Computed values

| compound | symmetry | method | volume [Å³/atom] |
|---|---|---|---|
| SrCaTi₂SnO₈ | Cm, No. 8 | rigid-ion Morse (force field) | 14 |